rVV10 gives platinum-site ruthenium (Ru_Pt) in 1T-PtSe2 [P-3m1, trigonal] (on 1 of 9 sublattice sites) a DOS near EF (about ±0.4 eV) of 0.351 states/eV per atom.
HSE06 gives nitrogen-site boron (B_N) in Y4CNSe2 [P2/m, monoclinic] (on 1 of 4 sublattice sites) a substitution energy E_sub of 2.66 eV.